Relaxed structures from a DFT study of interstitial O at the C core of the basal 30° Shockley partial in SiC (P63mc)

They can include metastable forms and reference structures, such as a clean host or a free molecule. Learned potentials proposed many of the starting structures, and made any amorphous part.

The defect in the dipole's cell (C448OSi448, charge +1, net moment 1 μB), relaxed in r2SCAN:
897
Lattice="19.1785 -20.1684 -0.681 18.2296 20.1684 0.7312 0 0 12.3107" pbc="T T T"
C 15.371 -0.339 0.031
C 19.055 -2.836 0.148
Si 20.822 -2.201 0.122
C 10.076 -0.476 0.114
C 17.269 -17.958 0.193
Si 20.836 -17.334 0.195
C 20.887 -15.443 0.247
C 20.899 -5.354 0.233
Si 19.111 -4.732 0.221
C 13.728 -2.861 0.246
C 24.433 -2.8 0.175
Si 15.485 -2.228 0.169
Si 26.21 -2.136 0.189
C 15.551 -15.435 0.283
Si 19.112 -14.811 0.257
C 19.14 -12.915 0.287
C 24.497 -12.922 0.309
Si 15.583 -12.289 0.321
Si 20.924 -12.29 0.286
C 15.591 -10.403 0.32
C 20.932 -10.398 0.296
Si 17.369 -9.774 0.296
Si 22.713 -9.762 0.316
C 17.361 -7.88 0.276
C 22.707 -7.86 0.309
Si 15.582 -7.264 0.292
Si 20.921 -7.246 0.276
C 15.56 -5.375 0.261
Si 13.779 -4.756 0.302
Si 24.475 -4.696 0.269
C 13.804 -12.903 0.361
C 10.257 -10.388 0.427
C 26.286 -10.401 0.374
Si 12.036 -9.773 0.373
Si 28.069 -9.765 0.439
C 12.034 -7.888 0.354
Si 10.26 -7.272 0.415
Si 26.285 -7.21 0.383
C 10.262 -5.388 0.422
C 26.282 -5.298 0.35
Si 10.217 -2.32 0.416
C 28.067 -7.855 0.468
Si 8.481 -4.797 0.529
Si 29.896 -4.699 0.537
C 31.674 -5.353 0.592
C 8.483 -2.937 0.611
C 29.941 -2.802 0.599
C 3.227 -2.843 0.684
Si 5.005 -2.219 0.678
Si 31.754 -2.193 0.688
C 5.103 -0.322 0.77
C 31.88 -0.298 0.836
Si 3.339 0.312 0.789
Si 35.421 0.32 0.843
Si 8.583 0.279 0.946
Si 30.142 0.344 0.907
C 3.431 2.203 0.875
Si 7.03 2.81 0.947
C 8.82 2.141 1.015
C 30.201 2.242 1.021
Si 33.738 2.844 0.96
C 7.079 4.698 0.993
Si 5.294 5.346 0.962
Si 7.106 7.865 1.031
Si 28.479 2.971 1.137
Si 10.688 5.301 1.101
Si 32.016 5.373 1.066
C 10.684 7.213 1.108
C 12.49 4.688 1.213
C 28.489 4.828 1.158
Si 26.709 5.421 1.235
C 26.707 7.299 1.228
Si 12.468 7.853 1.183
Si 28.487 7.905 1.17
C 12.463 9.751 1.201
Si 14.248 10.387 1.249
Si 24.927 10.401 1.229
C 24.932 12.286 1.231
Si 12.473 12.921 1.24
C 24.996 2.253 1.307
Si 12.52 2.8 1.283
C 17.858 4.721 1.337
C 23.179 4.753 1.312
Si 16.072 5.346 1.301
Si 21.402 5.371 1.329
C 16.048 7.24 1.263
C 21.382 7.263 1.299
Si 17.825 7.873 1.289
Si 23.153 7.897 1.278
C 17.816 9.761 1.284
C 23.149 9.777 1.265
Si 19.595 10.397 1.288
C 14.253 12.287 1.275
C 19.603 12.29 1.302
Si 17.827 12.913 1.308
Si 23.159 12.906 1.279
C 17.854 14.802 1.344
C 23.178 14.789 1.318
Si 16.082 15.436 1.339
Si 21.413 15.431 1.349
Si 25.073 0.353 1.428
C 14.333 2.188 1.381
C 19.698 2.213 1.412
Si 17.912 2.833 1.405
Si 23.221 2.865 1.361
C 16.134 17.332 1.403
Si 17.924 17.962 1.426
C 23.341 -0.298 1.514
Si 14.453 0.298 1.543
Si 19.797 0.318 1.516
C 18.004 19.858 1.507
C 12.686 -0.358 1.564
C 18.039 -0.324 1.55
C 19.933 -17.96 1.722
Si 18.166 -17.33 1.739
C 16.384 -2.846 1.714
C 21.732 -2.823 1.683
Si 18.146 -2.213 1.669
Si 23.504 -2.182 1.679
C 18.214 -15.44 1.791
Si 16.445 -14.807 1.821
Si 21.785 -14.811 1.795
C 21.815 -12.913 1.824
Si 18.25 -12.291 1.83
Si 23.601 -12.288 1.845
C 18.259 -10.402 1.834
Si 20.038 -9.769 1.832
C 14.696 -7.882 1.841
C 20.03 -7.872 1.816
Si 18.248 -7.256 1.808
C 18.224 -5.365 1.77
C 23.583 -5.334 1.81
Si 16.441 -4.742 1.782
Si 21.786 -4.719 1.765
C 27.207 -2.721 1.808
Si 12.833 -2.239 1.784
C 16.47 -12.913 1.85
Si 12.923 -12.275 1.91
C 12.927 -10.395 1.903
C 23.608 -10.393 1.861
Si 14.703 -9.773 1.862
Si 25.392 -9.756 1.904
C 25.388 -7.845 1.911
Si 12.917 -7.267 1.88
Si 23.599 -7.229 1.852
C 12.9 -5.379 1.863
Si 27.192 -4.653 1.896
Si 9.366 -9.767 1.974
C 9.368 -7.883 1.964
Si 7.59 -7.274 2.036
Si 28.966 -7.223 2.025
C 28.976 -5.318 2.044
Si 11.124 -4.754 1.959
C 11.087 -2.844 1.982
C 7.601 -5.399 2.075
Si 5.839 -4.751 2.126
Si 29.053 -2.159 2.139
Si 32.582 -4.723 2.156
C 5.872 -2.857 2.2
C 32.633 -2.827 2.226
Si 7.646 -2.251 2.188
Si 2.354 -2.208 2.233
Si 34.432 -2.202 2.268
C 2.436 -0.312 2.312
Si 0.674 0.318 2.325
Si 5.979 0.3 2.347
Si 27.635 0.55 2.341
C 7.728 -0.359 2.413
C 34.521 -0.307 2.369
Si 32.762 0.328 2.402
Si 4.329 2.831 2.435
C 29.273 -0.293 2.451
C 6.104 2.19 2.454
C 32.844 2.219 2.494
C 4.385 4.721 2.486
Si 9.769 2.756 2.61
Si 31.091 2.861 2.562
C 9.783 4.662 2.613
C 31.124 4.75 2.61
Si 7.989 5.324 2.553
C 8.002 7.23 2.577
Si 9.787 7.856 2.638
C 27.618 2.369 2.699
Si 29.369 5.418 2.69
C 13.37 7.229 2.736
C 29.376 7.297 2.7
C 9.785 9.758 2.667
Si 11.568 10.393 2.732
C 11.609 2.159 2.8
Si 25.85 2.918 2.817
C 15.181 4.708 2.839
C 25.825 4.792 2.791
Si 13.386 5.331 2.763
Si 24.053 5.397 2.836
C 18.718 7.251 2.835
C 24.042 7.283 2.814
Si 15.151 7.863 2.791
Si 20.492 7.882 2.836
Si 25.818 7.906 2.773
C 15.142 9.754 2.794
C 20.485 9.768 2.825
C 25.817 9.782 2.759
Si 16.924 10.391 2.821
Si 22.261 10.401 2.809
C 11.569 12.299 2.763
C 16.931 12.288 2.84
C 22.268 12.29 2.818
Si 15.153 12.913 2.826
Si 20.495 12.914 2.843
C 22.352 2.229 2.918
Si 15.226 2.822 2.917
Si 20.574 2.846 2.936
C 20.523 4.733 2.878
Si 18.743 5.358 2.87
C 15.179 14.805 2.861
C 20.52 14.801 2.88
Si 18.751 15.435 2.894
C 26.053 -0.247 2.981
Si 22.444 0.334 3.032
C 17.025 2.202 2.953
C 18.8 17.33 2.955
C 15.374 -0.333 3.108
C 20.694 -0.314 3.073
Si 11.823 0.283 3.09
Si 17.132 0.309 3.066
C 19.05 -2.837 3.22
Si 15.487 -2.222 3.242
Si 20.817 -2.201 3.198
C 17.269 -17.957 3.269
Si 20.83 -17.331 3.275
C 20.884 -15.441 3.326
Si 19.109 -14.809 3.335
C 15.564 -5.378 3.337
C 20.897 -5.354 3.31
Si 19.108 -4.732 3.295
Si 24.481 -4.689 3.346
C 13.74 -2.865 3.324
C 24.449 -2.787 3.251
Si 26.238 -2.117 3.272
C 15.551 -15.435 3.359
C 13.805 -12.904 3.437
C 19.139 -12.914 3.364
C 24.493 -12.916 3.386
Si 15.584 -12.29 3.397
Si 20.922 -12.289 3.364
Si 26.282 -12.297 3.428
C 15.592 -10.403 3.395
C 20.931 -10.398 3.374
Si 12.037 -9.773 3.45
Si 17.369 -9.775 3.373
Si 22.713 -9.761 3.394
C 12.035 -7.886 3.432
C 17.363 -7.881 3.353
C 22.706 -7.861 3.387
Si 15.584 -7.265 3.369
Si 20.92 -7.246 3.353
C 26.284 -5.298 3.427
Si 13.787 -4.757 3.377
C 10.257 -10.386 3.503
C 26.285 -10.397 3.452
Si 28.069 -9.764 3.517
C 28.067 -7.853 3.545
Si 10.257 -7.278 3.493
Si 26.286 -7.209 3.46
C 10.258 -5.399 3.508
Si 8.491 -4.772 3.608
Si 29.895 -4.7 3.62
Si 10.254 -2.237 3.62
C 31.673 -5.352 3.67
C 8.505 -2.886 3.693
C 29.937 -2.804 3.689
C 3.225 -2.843 3.76
Si 5.002 -2.218 3.757
Si 31.749 -2.188 3.772
C 5.076 -0.323 3.859
C 31.86 -0.294 3.932
Si 3.323 0.315 3.869
Si 8.618 0.298 3.927
Si 35.423 0.32 3.918
C 10.311 -0.362 3.956
Si 30.102 0.352 4.002
C 3.421 2.206 3.957
Si 7.013 2.823 4.022
Si 33.738 2.845 4.036
Si 5.287 5.354 4.04
C 8.789 2.177 4.083
C 30.204 2.24 4.105
C 7.068 4.711 4.071
Si 32.017 5.373 4.143
Si 28.473 2.927 4.223
C 28.484 4.803 4.239
Si 10.685 5.313 4.178
C 10.685 7.22 4.185
Si 28.486 7.907 4.246
Si 12.501 2.803 4.345
C 12.487 4.691 4.288
Si 26.711 5.415 4.312
C 16.048 7.237 4.342
C 26.708 7.296 4.305
Si 12.469 7.854 4.262
C 12.464 9.752 4.28
C 23.149 9.776 4.342
Si 14.248 10.388 4.328
Si 24.926 10.4 4.306
C 24.929 12.282 4.308
Si 12.472 12.922 4.318
C 24.996 2.262 4.381
Si 23.222 2.865 4.435
C 17.86 4.72 4.415
C 23.179 4.753 4.389
Si 16.072 5.341 4.379
Si 21.403 5.372 4.406
C 21.382 7.263 4.376
Si 17.825 7.872 4.367
Si 23.152 7.896 4.355
C 17.816 9.76 4.361
Si 19.595 10.396 4.366
C 14.253 12.288 4.353
C 19.603 12.29 4.379
Si 17.827 12.913 4.385
Si 23.158 12.909 4.354
C 17.854 14.802 4.421
C 23.178 14.794 4.393
Si 16.082 15.436 4.416
Si 21.411 15.431 4.426
Si 25.112 0.37 4.488
C 14.327 2.189 4.46
C 19.699 2.212 4.489
Si 17.913 2.833 4.479
C 16.134 17.332 4.479
Si 17.923 17.963 4.502
C 18.04 -0.327 4.626
C 23.36 -0.289 4.574
Si 14.491 0.302 4.642
Si 19.798 0.318 4.593
C 18.005 19.858 4.581
Si 18.152 -2.216 4.744
C 12.797 -0.372 4.686
C 19.929 -17.959 4.802
Si 18.164 -17.33 4.818
C 18.228 -5.368 4.847
Si 21.787 -4.717 4.841
C 16.393 -2.852 4.786
C 21.734 -2.821 4.756
Si 23.507 -2.174 4.75
C 18.213 -15.44 4.869
Si 16.444 -14.807 4.899
Si 21.784 -14.81 4.875
C 16.469 -12.914 4.928
C 21.814 -12.912 4.902
Si 18.25 -12.292 4.908
Si 23.601 -12.288 4.924
C 18.26 -10.403 4.911
C 23.608 -10.393 4.94
Si 14.706 -9.778 4.94
Si 20.039 -9.769 4.91
C 14.703 -7.889 4.919
C 20.032 -7.873 4.894
Si 18.25 -7.258 4.885
Si 23.599 -7.229 4.929
C 12.921 -5.398 4.942
C 23.584 -5.334 4.884
Si 16.447 -4.747 4.855
C 27.198 -2.731 4.889
Si 12.864 -2.245 4.867
Si 12.924 -12.277 4.986
C 12.929 -10.397 4.979
Si 25.392 -9.755 4.983
C 9.365 -7.893 5.039
C 25.388 -7.845 4.989
Si 12.927 -7.281 4.958
Si 11.145 -4.8 5.037
Si 27.19 -4.657 4.974
Si 9.364 -9.773 5.05
Si 7.59 -7.276 5.107
Si 28.965 -7.224 5.104
C 7.599 -5.398 5.142
C 28.974 -5.322 5.123
C 11.141 -2.929 5.076
Si 5.836 -4.751 5.202
Si 32.584 -4.725 5.233
Si 29.024 -2.148 5.218
C 5.867 -2.858 5.276
C 32.638 -2.829 5.302
Si 2.349 -2.208 5.31
Si 7.638 -2.248 5.256
Si 34.435 -2.202 5.345
C 7.706 -0.353 5.4
C 2.427 -0.312 5.392
C 34.529 -0.307 5.443
Si 0.668 0.318 5.405
Si 5.967 0.302 5.418
C 29.162 -0.263 5.512
Si 32.775 0.33 5.47
C 6.101 2.192 5.533
Si 4.326 2.832 5.516
Si 11.291 0.235 5.617
C 32.848 2.22 5.571
Si 31.096 2.863 5.636
C 4.384 4.723 5.565
Si 7.981 5.334 5.629
Si 9.728 2.789 5.659
C 9.769 4.682 5.687
C 31.125 4.752 5.687
C 7.999 7.236 5.654
Si 9.787 7.857 5.716
C 9.785 9.759 5.746
C 11.521 2.128 5.812
C 27.589 2.373 5.772
Si 13.388 5.319 5.836
Si 29.37 5.421 5.758
C 13.371 7.221 5.814
C 29.376 7.298 5.774
Si 25.816 7.903 5.85
C 25.815 9.779 5.836
Si 11.568 10.393 5.81
C 11.569 12.299 5.841
Si 25.836 2.928 5.892
C 15.182 4.695 5.92
C 25.82 4.798 5.87
Si 18.744 5.357 5.947
Si 24.049 5.4 5.913
C 18.718 7.25 5.912
C 24.04 7.284 5.892
Si 15.151 7.86 5.869
Si 20.492 7.882 5.913
C 15.142 9.753 5.872
C 20.484 9.768 5.903
Si 16.924 10.39 5.898
Si 22.261 10.401 5.886
C 16.931 12.287 5.917
C 22.268 12.29 5.894
Si 15.153 12.913 5.903
Si 20.495 12.913 5.92
C 15.18 14.804 5.938
C 25.946 -0.284 6.037
C 17.031 2.197 6.029
C 22.357 2.229 5.995
Si 15.231 2.806 5.985
Si 20.577 2.845 6.013
C 20.525 4.733 5.956
C 20.518 14.801 5.957
Si 18.749 15.435 5.971
C 18.797 17.329 6.032
C 20.704 -0.313 6.148
Si 22.457 0.335 6.101
Si 27.589 0.554 6.135
C 15.41 -0.356 6.194
Si 17.163 0.306 6.153
C 17.268 -17.958 6.348
C 19.055 -2.837 6.298
C 24.432 -2.8 6.33
Si 15.525 -2.242 6.322
Si 20.822 -2.201 6.274
Si 26.209 -2.137 6.344
Si 20.83 -17.331 6.354
C 15.551 -15.435 6.438
C 20.884 -15.441 6.404
Si 19.11 -14.809 6.413
C 19.139 -12.914 6.442
Si 20.923 -12.289 6.443
C 17.366 -7.882 6.431
Si 15.589 -7.271 6.447
Si 20.921 -7.246 6.431
C 15.574 -5.379 6.416
C 20.9 -5.355 6.388
Si 19.111 -4.734 6.373
Si 24.475 -4.696 6.424
C 13.767 -2.853 6.413
C 13.804 -12.904 6.516
C 24.496 -12.921 6.464
Si 15.584 -12.292 6.475
Si 26.284 -12.301 6.508
C 15.594 -10.408 6.473
C 20.932 -10.398 6.452
C 26.286 -10.399 6.532
Si 12.038 -9.781 6.526
Si 17.371 -9.777 6.451
Si 22.713 -9.762 6.473
C 12.037 -7.897 6.508
C 22.707 -7.861 6.465
Si 26.285 -7.21 6.539
C 26.281 -5.298 6.506
Si 13.798 -4.777 6.457
C 10.256 -10.39 6.581
Si 28.069 -9.765 6.596
C 28.066 -7.855 6.624
Si 10.254 -7.298 6.569
C 10.255 -5.429 6.581
Si 10.264 -2.363 6.648
C 31.674 -5.352 6.747
Si 8.481 -4.797 6.679
Si 29.896 -4.699 6.693
C 8.494 -2.92 6.758
C 3.219 -2.844 6.835
C 29.941 -2.802 6.754
Si 4.993 -2.218 6.83
Si 31.755 -2.193 6.843
C 5.072 -0.323 6.935
Si 8.595 0.244 6.928
Si 3.321 0.314 6.947
C 31.881 -0.298 6.991
Si 35.421 0.32 6.998
C 3.421 2.205 7.036
C 10.3 -0.529 7.072
Si 30.143 0.344 7.062
C 8.817 2.135 7.147
Si 7.025 2.805 7.101
Si 33.738 2.844 7.115
C 7.079 4.697 7.148
Si 5.292 5.347 7.119
C 30.201 2.242 7.177
Si 10.696 5.306 7.244
Si 32.016 5.373 7.221
Si 28.479 2.971 7.292
C 12.488 4.639 7.345
C 28.489 4.827 7.313
C 10.691 7.214 7.261
Si 12.471 7.852 7.337
Si 28.486 7.903 7.324
Si 12.506 2.726 7.381
Si 26.708 5.42 7.39
C 16.048 7.235 7.418
C 26.707 7.297 7.383
Si 17.825 7.871 7.444
Si 23.153 7.895 7.433
C 12.464 9.75 7.356
C 17.815 9.759 7.439
C 23.149 9.776 7.419
Si 14.248 10.387 7.405
Si 19.595 10.396 7.443
Si 24.926 10.399 7.383
C 14.253 12.287 7.431
C 24.93 12.282 7.384
Si 12.473 12.922 7.396
Si 23.158 12.907 7.431
C 14.323 2.117 7.524
C 24.996 2.252 7.462
Si 23.222 2.864 7.516
C 17.86 4.719 7.492
C 23.18 4.752 7.467
Si 16.073 5.339 7.453
Si 21.403 5.371 7.484
C 21.382 7.262 7.454
C 19.603 12.289 7.457
Si 17.827 12.912 7.463
C 17.853 14.802 7.499
C 23.175 14.792 7.468
Si 16.081 15.436 7.495
Si 21.409 15.43 7.502
Si 25.073 0.353 7.583
C 19.702 2.212 7.566
Si 17.916 2.833 7.558
C 16.133 17.332 7.558
Si 17.922 17.963 7.581
C 18.057 -0.327 7.71
C 23.341 -0.298 7.669
Si 14.588 0.262 7.708
Si 19.81 0.318 7.674
C 18.003 19.858 7.663
C 21.731 -2.824 7.837
Si 18.163 -2.217 7.827
Si 23.503 -2.182 7.834
C 19.931 -17.96 7.88
Si 18.165 -17.33 7.896
C 18.214 -15.44 7.947
C 18.232 -5.37 7.926
Si 16.453 -4.752 7.939
Si 21.786 -4.719 7.92
C 16.405 -2.855 7.874
Si 16.444 -14.807 7.977
Si 21.786 -14.812 7.952
C 16.47 -12.914 8.006
C 21.816 -12.914 7.98
Si 18.25 -12.293 7.986
Si 23.603 -12.293 8.002
C 18.26 -10.404 7.99
C 23.609 -10.396 8.018
Si 14.709 -9.784 8.017
Si 20.039 -9.77 7.988
C 14.71 -7.898 7.996
C 20.033 -7.874 7.972
Si 12.934 -7.299 8.034
Si 18.253 -7.26 7.964
Si 23.599 -7.23 8.008
C 12.937 -5.425 8.02
C 23.583 -5.334 7.966
C 27.207 -2.721 7.964
Si 12.914 -2.38 7.975
O 13.017 -0.522 7.972
Si 12.923 -12.278 8.066
C 12.929 -10.399 8.059
Si 9.364 -9.776 8.13
Si 25.392 -9.757 8.061
C 9.364 -7.898 8.12
C 25.388 -7.846 8.067
Si 11.161 -4.85 8.101
Si 27.192 -4.653 8.051
C 11.19 -3.002 8.102
Si 7.588 -7.28 8.187
Si 28.966 -7.223 8.181
C 7.595 -5.404 8.22
C 28.976 -5.318 8.2
Si 5.832 -4.756 8.277
Si 32.582 -4.724 8.312
C 5.854 -2.864 8.346
Si 7.618 -2.255 8.316
Si 29.053 -2.159 8.294
C 32.633 -2.827 8.382
Si 2.35 -2.209 8.388
Si 34.432 -2.203 8.424
C 7.684 -0.364 8.442
C 2.431 -0.313 8.473
C 34.521 -0.307 8.525
Si 0.671 0.318 8.484
Si 5.967 0.301 8.495
Si 27.635 0.55 8.497
C 29.273 -0.293 8.606
Si 32.762 0.328 8.557
C 6.106 2.184 8.608
C 32.844 2.219 8.649
Si 4.332 2.829 8.592
C 4.388 4.718 8.643
C 10.391 -0.502 8.686
Si 9.807 2.761 8.716
Si 31.091 2.86 8.718
Si 7.999 5.312 8.705
C 8.007 7.222 8.73
C 9.807 4.659 8.755
C 31.124 4.75 8.766
Si 29.369 5.418 8.845
Si 9.791 7.85 8.794
C 9.786 9.754 8.823
C 11.685 2.109 8.944
C 27.618 2.369 8.855
C 25.825 4.791 8.946
Si 13.382 5.303 8.906
C 13.367 7.21 8.886
C 29.375 7.296 8.855
Si 15.148 7.856 8.944
Si 25.816 7.903 8.928
C 15.14 9.749 8.949
C 25.814 9.778 8.914
Si 11.569 10.391 8.887
C 11.569 12.298 8.919
Si 25.85 2.918 8.972
C 15.179 4.689 8.985
C 20.524 4.733 9.034
Si 18.743 5.357 9.025
Si 24.053 5.396 8.991
C 18.718 7.25 8.99
C 24.041 7.281 8.97
Si 20.492 7.882 8.991
C 20.484 9.767 8.98
Si 16.923 10.389 8.976
Si 22.261 10.4 8.963
C 16.931 12.286 8.995
C 22.268 12.289 8.971
Si 15.152 12.913 8.981
Si 20.495 12.913 8.998
C 15.179 14.805 9.017
C 20.518 14.8 9.035
Si 18.75 15.434 9.048
C 26.052 -0.247 9.137
C 17.029 2.196 9.104
C 22.353 2.229 9.074
Si 15.227 2.804 9.069
Si 20.575 2.846 9.092
C 18.798 17.329 9.11
C 20.699 -0.313 9.233
Si 11.936 0.251 9.182
Si 17.168 0.306 9.235
Si 22.447 0.335 9.189
C 15.416 -0.348 9.276
C 17.269 -17.958 9.425
Si 20.834 -17.334 9.432
C 19.055 -2.838 9.382
C 24.448 -2.787 9.407
Si 15.524 -2.242 9.41
Si 20.821 -2.201 9.356
Si 26.237 -2.117 9.428
C 15.551 -15.435 9.515
C 20.886 -15.443 9.481
Si 19.111 -14.811 9.491
C 19.14 -12.915 9.52
C 24.501 -12.927 9.541
Si 20.924 -12.291 9.52
C 20.932 -10.399 9.53
Si 17.372 -9.778 9.53
Si 22.713 -9.763 9.55
C 17.368 -7.885 9.51
C 22.707 -7.862 9.543
Si 15.591 -7.275 9.526
Si 20.921 -7.247 9.51
C 15.578 -5.388 9.497
C 20.899 -5.355 9.467
Si 13.803 -4.792 9.546
Si 19.112 -4.734 9.454
Si 24.481 -4.689 9.502
C 13.779 -2.896 9.503
C 13.805 -12.904 9.594
Si 15.585 -12.292 9.554
C 15.594 -10.407 9.554
C 26.287 -10.403 9.608
Si 12.036 -9.779 9.606
C 12.035 -7.895 9.586
Si 10.252 -7.293 9.649
Si 26.286 -7.21 9.615
C 26.284 -5.299 9.582
Si 10.243 -2.279 9.564
Si 8.974 0.297 9.626
C 10.256 -10.389 9.66
Si 28.07 -9.767 9.672
C 28.067 -7.856 9.7
C 10.251 -5.42 9.651
Si 8.482 -4.781 9.747
C 31.673 -5.353 9.826
Si 29.895 -4.7 9.775
C 8.483 -2.89 9.813
C 29.937 -2.804 9.844
C 3.221 -2.845 9.913
Si 4.998 -2.223 9.909
Si 31.749 -2.188 9.928
C 5.086 -0.328 10.015
Si 3.33 0.311 10.028
C 31.86 -0.294 10.088
Si 35.423 0.32 10.075
C 3.427 2.202 10.113
Si 30.102 0.352 10.157
C 8.871 2.138 10.178
Si 7.06 2.78 10.159
Si 33.738 2.844 10.192
C 7.093 4.681 10.222
Si 5.303 5.338 10.194
C 30.204 2.24 10.261
Si 10.693 5.296 10.337
Si 32.017 5.373 10.299
C 10.686 7.208 10.343
Si 7.109 7.862 10.265
Si 28.473 2.927 10.379
C 12.493 4.675 10.444
C 28.484 4.803 10.395
Si 12.469 7.846 10.414
Si 28.486 7.906 10.403
C 12.463 9.746 10.432
C 24.996 2.262 10.537
Si 12.543 2.79 10.519
C 23.179 4.753 10.545
Si 16.069 5.338 10.53
Si 26.711 5.415 10.468
C 16.046 7.234 10.493
C 21.381 7.263 10.532
C 26.708 7.295 10.461
Si 17.824 7.87 10.521
Si 23.152 7.896 10.511
C 17.815 9.759 10.516
C 23.148 9.776 10.497
Si 14.247 10.385 10.482
Si 19.595 10.396 10.521
Si 24.926 10.398 10.462
C 14.253 12.286 10.508
C 19.603 12.289 10.535
C 24.93 12.281 10.463
Si 12.472 12.921 10.473
Si 17.827 12.912 10.54
Si 23.157 12.904 10.508
C 23.174 14.787 10.544
Si 25.113 0.37 10.644
C 14.349 2.18 10.618
C 19.699 2.212 10.644
Si 17.912 2.833 10.638
Si 23.222 2.865 10.591
C 17.858 4.719 10.569
Si 21.402 5.372 10.562
C 17.854 14.802 10.576
Si 16.082 15.436 10.572
Si 21.41 15.43 10.58
C 16.135 17.331 10.635
C 23.361 -0.289 10.731
Si 17.924 17.962 10.659
C 18.005 19.858 10.74
C 12.722 -0.365 10.789
C 18.048 -0.326 10.793
Si 14.485 0.294 10.782
Si 19.803 0.318 10.755
C 21.735 -2.821 10.914
Si 18.157 -2.215 10.909
Si 23.508 -2.174 10.907
C 19.932 -17.961 10.957
Si 18.165 -17.331 10.973
C 18.214 -15.441 11.025
Si 21.79 -14.814 11.028
Si 18.251 -7.258 11.043
C 18.229 -5.368 11.005
C 23.584 -5.334 11.04
Si 16.448 -4.748 11.021
Si 21.788 -4.718 10.998
C 16.398 -2.851 10.958
C 27.198 -2.731 11.045
Si 12.843 -2.258 11.01
Si 16.444 -14.808 11.055
C 16.47 -12.914 11.085
C 21.817 -12.916 11.057
Si 12.923 -12.276 11.143
Si 18.251 -12.292 11.064
Si 23.604 -12.293 11.077
C 12.928 -10.397 11.137
C 18.26 -10.404 11.068
C 23.609 -10.396 11.094
Si 14.704 -9.777 11.096
Si 20.039 -9.77 11.065
Si 25.393 -9.758 11.137
C 14.699 -7.887 11.074
C 20.032 -7.874 11.051
C 25.389 -7.846 11.144
Si 12.92 -7.279 11.113
Si 23.599 -7.23 11.084
C 12.907 -5.396 11.095
Si 27.19 -4.657 11.129
C 11.102 -2.879 11.136
Si 9.365 -9.771 11.21
C 9.367 -7.889 11.202
Si 11.131 -4.776 11.159
Si 7.59 -7.276 11.263
Si 28.965 -7.225 11.258
C 7.599 -5.398 11.295
C 28.974 -5.322 11.278
C 9.123 -0.419 11.255
Si 5.828 -4.766 11.356
Si 32.584 -4.725 11.388
C 5.845 -2.883 11.427
Si 7.612 -2.304 11.432
Si 29.024 -2.148 11.373
C 32.638 -2.83 11.457
Si 2.354 -2.21 11.467
Si 34.435 -2.203 11.5
C 2.434 -0.314 11.55
C 34.529 -0.308 11.599
Si 0.673 0.317 11.561
Si 6.012 0.3 11.552
Si 32.774 0.329 11.626
C 29.162 -0.263 11.667
C 6.133 2.185 11.678
C 32.848 2.22 11.727
Si 4.344 2.825 11.664
C 4.393 4.716 11.718
C 7.695 -0.439 11.758
Si 9.783 2.723 11.824
Si 31.095 2.863 11.792
C 9.785 4.641 11.844
C 31.125 4.752 11.843
Si 7.995 5.311 11.783
C 8.005 7.222 11.809
C 27.589 2.373 11.928
Si 29.37 5.42 11.914
C 29.376 7.298 11.93
Si 9.788 7.851 11.872
C 9.785 9.755 11.9
C 11.617 2.15 12.042
Si 25.836 2.929 12.047
C 25.82 4.798 12.026
Si 13.388 5.326 11.997
C 13.37 7.225 11.968
C 24.04 7.284 12.047
Si 15.15 7.86 12.022
Si 25.817 7.904 12.006
C 15.142 9.752 12.026
C 25.816 9.78 11.992
Si 11.568 10.39 11.964
Si 22.261 10.401 12.042
C 11.569 12.297 11.996
C 15.182 4.706 12.071
C 20.523 4.733 12.111
Si 18.742 5.357 12.103
Si 24.049 5.4 12.069
C 18.717 7.25 12.067
Si 20.491 7.882 12.069
C 20.484 9.768 12.058
Si 16.924 10.39 12.053
C 16.932 12.287 12.073
C 22.269 12.29 12.051
Si 15.153 12.912 12.058
Si 20.496 12.913 12.076
C 15.18 14.804 12.094
C 20.52 14.801 12.114
Si 18.751 15.435 12.127
C 25.947 -0.284 12.193
C 17.029 2.201 12.186
C 22.356 2.229 12.151
Si 15.236 2.821 12.154
Si 20.575 2.846 12.17
C 18.8 17.329 12.189
C 20.705 -0.313 12.308
Si 11.773 0.269 12.29
Si 17.135 0.308 12.307
Si 22.457 0.335 12.258
Si 27.59 0.554 12.291
